Q: What does r²SCAN give for BaCa2P2 in P-3m1?
A: The crystallographic density Dx is 3.00 g cm⁻³, the decomposition energy ΔEd (compound minus competing phases) is -39 meV per atom and the atomization energy per atom is 3.95 eV atom⁻¹.

Task: estimate the Boltzmann equation in r2SCAN result for HoBiThO2 in I4mm (temperature: 300).
Answer: BTE-calculated mean phonon thermal conductivity κph at 300 K using the r²SCAN functional 5.20 W m⁻¹ K⁻¹, lattice contribution to the thermal conductivity along the least conducting axis at 300 K, calculated by solving the BTE with the r²SCAN functional 3.28 W m⁻¹ K⁻¹, r2SCAN Boltzmann-transport lattice thermal conductivity anisotropy (highest/lowest direction) at 300 K 1.88, ⟨Γ/ω⟩ (phonon BTE, r2SCAN, 300 K) 1.5 % and relative coherence contribution to the lattice thermal conductivity at 300 K (BTE, r2SCAN) 2 %

Task: estimate the r2SCAN+rVV10 result for CsRbCd2F6 in P4/mmm.
Answer: total magnetic moment per atom 0.00 μB/atom

Task: estimate the BEEF-vdW result for PbInI3 in R-3.
Answer: crystallographic density Dx 4.68 g cm⁻³

Task: estimate the r2SCAN+rVV10 result for Rb3VO2S2 in Fmm2.
Answer: formation energy per atom -1.89 eV atom⁻¹

Task: estimate the r²SCAN result for paraelectric barium monoaluminate.
Answer: total magnetic moment per atom 0.00 μB/atom

Task: estimate the r2SCAN+rVV10 result for BiSbI2 in C2/m.
Answer: formation energy per atom -0.31 eV atom⁻¹

Q: What does r²SCAN give for KZrO2 in R-3m?
A: The crystallographic density Dx is 4.77 g cm⁻³, the decomposition energy ΔEd (compound minus competing phases) is 189 meV per atom, the atomization energy per atom is 5.67 eV atom⁻¹ and the DOS at the Fermi level is 0.34 per eV per atom.